Calculated properties

DFT (r2SCAN) predicts that K4Pb3O8 [R-3m, no. 166] has an energy separation ΔE to the next valence band of 0.03 eV.

r2SCAN+rVV10 gives RbK4AuP2 [P63/mmc] an energy separation ΔE to the next valence band of 0.00 eV.

r2SCAN+rVV10 gives BaSrSeS [R3m] an energy separation ΔE to the next valence band of 0.00 eV.

DFT (r2SCAN) gives BaPr2Sc2O7 [P4_2/mnm, no. 136] an energy separation ΔE to the next valence band of 0.00 eV.

DFT (r2SCAN) gives BaSrSn [F-43m, no. 216] an energy separation ΔE to the next valence band of 0.00 eV.

r2SCAN+rVV10 predicts that Ba3Se2S [P-3m1, no. 164] has an energy separation ΔE to the next valence band of 0.00 eV.

DFT (r2SCAN) predicts that SrZnPoO [P63mc] has an energy separation ΔE to the next valence band of 0.00 eV.

r2SCAN+rVV10 predicts that C7H6K3N3O4PbS3 [P2_1/m, no. 11] has an energy separation ΔE to the next valence band of 0.00 eV.